Computed values

| crystal | space group | system | functional | result |
|---|---|---|---|---|
| ZrNi4Ag | F-43m | -1.2% biaxial strain in the (001) plane | r2SCAN+SOC | average DOS within approximately ±0.2 eV of the Fermi level 0.611 states/eV per atom; strain energy 3.650 meV atom⁻¹; mean biaxial stress (tension positive) -3.861 GPa |
| CrCuSe4 | P2/m, no. 10 | in the CrAuSe4 lattice | HSE06 | largest local magnetic moment (spin contribution) 3.162 μB |
| TaTiHf4Si4 | P4/m, no. 83 | - | PET-OMat-S (machine-learned potential) | average volume per atom 17.3 Å³ per atom |
| anatase (TiO2) | - | under biaxial strain of +0.8% in the (001) plane | PBEsol | strain energy 1.199 meV atom⁻¹; mean biaxial stress (tension positive) 2.292 GPa |
| Mg3Ir2RhGa3 | P-62m, no. 189 | - | PET-OMAD-S (machine-learned potential) | GH 46.45 GPa; modulus of elasticity (Hill average) 124.1 GPa; C11 206.6 GPa; C12 110.5 GPa; C13 101.5 GPa; C33 134.1 GPa |
| MgCu2VTe4 | I-42m, no. 121 | in the MgCu2SnTe4 lattice | PBEsol | lowest q = 0 optical phonon frequency ν_opt (minus sign if imaginary) 53.75 cm⁻¹ |
| CsK2P | Fm-3m, no. 225 | in the RbK2P lattice | HSEsol | calculated Eg^dir 2.106 eV |
| Ca2AgAuP2 | C2/m, no. 12 | - | PBEsol | calculated band gap Eg 0.00 eV |
| Cu4TiTe4 | I-42m | - | r²SCAN | average volume per atom 23.8 Å³ per atom |
| CsLiPdF6 | P312, no. 149 | - | HSE06 | average volume per atom 17.9 Å³ per atom |
| KIn4I5 | I4/m, no. 87 | - | HSE06 | CBM effective mass 0.36 m_0 |
| MgK2ZnH5F | I4mm, no. 107 | - | PET-MAD-S 1.6 (machine-learned potential) | elastic Debye temperature θD 471.5 K |